| Compound | Symmetry | Method | Shear modulus [GPa] | Elastic modulus [GPa] |
|---|---|---|---|---|
| GeSiS$_3$ | P2$_1$/c, #14 | DFT (r2SCAN) | 7 | 17 |
| LiBaMgAlSiN$_4$ | I$\bar{4}$, #82 | DFT (r2SCAN) | 81 | 201 |
| MnGa$_6$ | P2$_1$/m, #11 | DFT (r2SCAN) | 25 | 67 |
| ordered K$_{1.5}$Na$_{0.5}$Zn$_6$O$_7$ | Pm, #6 | r²SCAN+rVV10 | 33 | 88 |
| Ti$_3$Au$_4$N$_2$ | P$\bar{3}$m1, #164 | DFT (PBEsol) | 59 | 160 |
| Ni(NO3)2 | Pa-3 | r²SCAN+U+rVV10 | 18 | 49 |
| GdScS$_3$ | Pnma, #62 | DFT (r2SCAN) | 40 | 102 |
| CdZn2Se3 | Cc | r²SCAN+rVV10 | 23 | 63 |
| CsThIr$_4$Si$_4$ | P4/mmm, #123 | r²SCAN+rVV10 | 58 | 141 |
| CuMgO2 | Cmme | r²SCAN+U | 93 | 235 |
| L21 Fe$_2$TiSi | - | DFT (PBEsol) | 159 | 393 |
| PtCu$_3$N | Pm$\bar{3}$m, #221 | DFT (r2SCAN) | 63 | 171 |
| Li3BiO4 | P2/c | r²SCAN+rVV10 | 51 | 128 |
| BiGaSn$_2$O$_8$ | Immm, #71 | DFT (r2SCAN) | 87 | 226 |
| ZnInAl2AsSe4 | C2 | r²SCAN+rVV10 | 27 | 69 |
| ZnInO(BO3) | Pnma | r²SCAN+rVV10 | 59 | 156 |